Crystal  Space group  Functional  Density of states within about 0.4 eV of the Fermi level [states/eV per atom]
Ag₅Cu₂Au  Pmm2  TM  0.283
WZrSe₃Te  P-3m1  AM05  0.256